Calculations on ScNb$_2$Al$_4$ [I4/mmm, #139] with r2SCAN meta-GGA yield a quadrupole coupling size (Nb) of 65.4 MHz, a highest NQR line (Nb) of 10.9 MHz, a field gradient Vzz (Al) of -3.49 ×10²¹ V/m², a field gradient's asymmetry (Al) of 0.29, a quadrupole coupling size (Al) of 12.4 MHz and a highest NQR line (Al) of 3.65 MHz.